Simulation summary

1. chalcopyrite CuBSe$_2$, Cl$_{Se}$, 1/16 substitution: hybrid DFT (HSE06) (remark: doubtful) theoretical maximum gap around the Fermi energy 1.098 eV, total spin moment per cell 0.000 μ_B, largest atomic spin magnetic moment 0.000 μ_B